HSE06 gives AgMg2AlTe4 (space group I-42m, no. 121) an electronic part of the relative permittivity (ε_el) of 5.91, a refractive index n of 2.43, a Δn of 0.040, an optical reflectivity at photon energies below E_g of 0.174 and an electronic polarisability of 37.7 Å³ per formula unit.
r²SCAN gives Li8GeO6 (space group P63cm, no. 185) an electronic part of the relative permittivity (ε_el) of 2.76, an ε_ionic of 4.42, a refractive index n of 1.66, a Δn of 0.006, an optical reflectivity at photon energies below E_g of 0.062 and an electronic polarisability of 12.2 Å³ per formula unit.
HSE06 predicts that K3VO(CO3)(O2)2 (space group Cm, no. 8) has an electronic part of the relative permittivity (ε_el) of 2.48, a refractive index n of 1.57, a Δn of 0.023, an optical reflectivity at photon energies below E_g of 0.050 and an electronic polarisability of 15.2 Å³ per formula unit.
HSE06 predicts that Ni(C2H8N2)(C2O4) (space group C2/m, no. 12) has an electronic part of the relative permittivity (ε_el) of 2.67, a refractive index n of 1.63, a Δn of 0.182, an optical reflectivity at photon energies below E_g of 0.058 and an electronic polarisability of 13.4 Å³ per formula unit.
HSE06 gives AgScZrSe4 (space group Imma, no. 74) an electronic part of the relative permittivity (ε_el) of 8.44, a refractive index n of 2.90, a Δn of 0.124, an optical reflectivity at photon energies below E_g of 0.238 and an electronic polarisability of 29.7 Å³ per formula unit.
r²SCAN and r²SCAN+rVV10 gives AgAl5Se8 (space group P-42m) an electronic part of the relative permittivity (ε_el) of 5.64, an ε_ionic of 2.49, a refractive index n of 2.37, a Δn of 0.009, an optical reflectivity at photon energies below E_g of 0.166 and an electronic polarisability of 49.7 Å³ per formula unit.
r²SCAN+U and HSE06 gives CuCr2O6 (space group P-1) an electronic part of the relative permittivity (ε_el) of 5.16, an ε_ionic of 4.34, a refractive index n of 2.27, a Δn of 0.237, an optical reflectivity at photon energies below E_g of 0.151 and an electronic polarisability of 15.2 Å³ per formula unit.
r²SCAN and r²SCAN+rVV10 predicts that BaMgBiF (space group P4/nmm, no. 129) has an electronic part of the relative permittivity (ε_el) of 7.17, an ε_ionic of 7.59, a refractive index n of 2.68, a Δn of 0.468, an optical reflectivity at photon energies below E_g of 0.208 and an electronic polarisability of 17.0 Å³ per formula unit.
r²SCAN and r²SCAN+rVV10 predicts that SrAu2SiSe4 (space group I222, no. 23) has an electronic part of the relative permittivity (ε_el) of 6.89, an ε_ionic of 10.3, a refractive index n of 2.62, a Δn of 0.371, an optical reflectivity at photon energies below E_g of 0.201 and an electronic polarisability of 32.8 Å³ per formula unit.
HSE06 predicts that (H3O)CdCl3 (space group Pnma) has an electronic part of the relative permittivity (ε_el) of 2.86, a refractive index n of 1.69, a Δn of 0.077, an optical reflectivity at photon energies below E_g of 0.066 and an electronic polarisability of 12.1 Å³ per formula unit.
HSE06 gives MnIn2GaO6 (space group P1, no. 1) an electronic part of the relative permittivity (ε_el) of 4.52, a refractive index n of 2.13, a Δn of 0.154, an optical reflectivity at photon energies below E_g of 0.130 and an electronic polarisability of 14.5 Å³ per formula unit.
r²SCAN gives SnB2S4 (space group Cccm) (remark: has imaginary modes) an electronic part of the relative permittivity (ε_el) of 7.78, a refractive index n of 2.79, a Δn of 0.206, an optical reflectivity at photon energies below E_g of 0.223, an electronic polarisability of 21.7 Å³ per formula unit and a maximum polar-mode LO frequency ω_LO of 723 cm^-1.
r²SCAN+rVV10 and HSE06 predicts that C18H18CoN4O6 (space group P-1, no. 2) has an electronic part of the relative permittivity (ε_el) of 2.80, an ε_ionic of 0.88, a refractive index n of 1.67, a Δn of 0.262, an optical reflectivity at photon energies below E_g of 0.064 and an electronic polarisability of 39.2 Å³ per formula unit.
HSE06 predicts that BaB2O4 (space group R3c, no. 161) has an electronic part of the relative permittivity (ε_el) of 2.61, a refractive index n of 1.62, a Δn of 0.116, an optical reflectivity at photon energies below E_g of 0.056 and an electronic polarisability of 8.07 Å³ per formula unit. Experiment gives it a refractive index of 1.66 (β, single crystal) and a size of the birefringence of 0.11 (β).
HSE06 gives CaLa2PdO6 (space group P21/c) an electronic part of the relative permittivity (ε_el) of 4.85, a refractive index n of 2.20, a Δn of 0.035, an optical reflectivity at photon energies below E_g of 0.141 and an electronic polarisability of 18.3 Å³ per formula unit.
HSE06 gives FeZrCl6 (space group C2/c, no. 15) an electronic part of the relative permittivity (ε_el) of 3.35, a refractive index n of 1.83, a Δn of 0.160, an optical reflectivity at photon energies below E_g of 0.086 and an electronic polarisability of 21.0 Å³ per formula unit.
r²SCAN and r²SCAN+rVV10 predicts that leiteite (ZnAs2O4) has an electronic part of the relative permittivity (ε_el) of 3.83, an ε_ionic of 4.06, a refractive index n of 1.96, a Δn of 0.115, an optical reflectivity at photon energies below E_g of 0.105 and an electronic polarisability of 11.4 Å³ per formula unit. As measured, it has a refractive index of 1.87 (leiteite, single crystal, at 589 nm, least principal value).
HSE06 predicts that La2FeGeO6 (space group P-1, no. 2) has an electronic part of the relative permittivity (ε_el) of 4.46, a refractive index n of 2.11, a Δn of 0.051, an optical reflectivity at photon energies below E_g of 0.128 and an electronic polarisability of 15.5 Å³ per formula unit.
r²SCAN and HSE06 gives SrCoN3 (space group C2/m) an electronic part of the relative permittivity (ε_el) of 5.79, an ε_ionic of 4.45, a refractive index n of 2.41, a Δn of 1.320, an optical reflectivity at photon energies below E_g of 0.171 and an electronic polarisability of 12.2 Å³ per formula unit.
r²SCAN gives RbAuF6 (space group R-3, no. 148) an electronic part of the relative permittivity (ε_el) of 2.45, an ε_ionic of 2.07, a refractive index n of 1.57, a Δn of 0.030, an optical reflectivity at photon energies below E_g of 0.049 and an electronic polarisability of 9.87 Å³ per formula unit.
r²SCAN gives Sr2PtTiO6 (space group I4/m, no. 87) (remark: has imaginary modes) an electronic part of the relative permittivity (ε_el) of 6.45, an ε_ionic of 24.4, a refractive index n of 2.54, a Δn of 0.013, an optical reflectivity at photon energies below E_g of 0.189 and an electronic polarisability of 18.6 Å³ per formula unit.
r²SCAN predicts that Na5WO4N (space group Cmc21, no. 36) has an electronic part of the relative permittivity (ε_el) of 3.00, an ε_ionic of 6.19, a refractive index n of 1.73, a Δn of 0.020, an optical reflectivity at photon energies below E_g of 0.072 and an electronic polarisability of 14.2 Å³ per formula unit.
HSE06 gives Ba2ZrOSe3 (space group Immm, no. 71) an electronic part of the relative permittivity (ε_el) of 5.98, a refractive index n of 2.45, a Δn of 0.229, an optical reflectivity at photon energies below E_g of 0.176 and an electronic polarisability of 27.8 Å³ per formula unit.
r²SCAN and HSE06 gives LaAu2(SO4)4 (space group C2/m, no. 12) an electronic part of the relative permittivity (ε_el) of 2.97, an ε_ionic of 4.24, a refractive index n of 1.72, a Δn of 0.303, an optical reflectivity at photon energies below E_g of 0.070 and an electronic polarisability of 32.3 Å³ per formula unit.